We ran DFT-r2SCAN on RbK₃Mg₂Ge₂ [Pm, no. 6] and found that its nearest neighbours (Mg–Ge) is 2.60 Å, its nearest neighbours (K–Ge) is 3.63 Å, its nearest neighbours (Rb–K) is 3.64 Å and its nearest neighbours (K–K) is 3.65 Å.
We ran r2SCAN+rVV10 on Li₃(NH₃)₁₂AsSe₄ [I4̄3m, no. 217] and found that its nearest neighbours (N–H) is 1.02 Å, its nearest neighbours (Li–N) is 2.09 Å and its nearest neighbours (As–Se) is 2.32 Å.